Compound  Symmetry  Functional  Energy released on O2 uptake [eV per molecule]  Relative mass taken up as O2 in the first step [%]
rhombohedral Cs3Au3Sb2  R-3m  r2SCAN+rVV10  5.32  1.9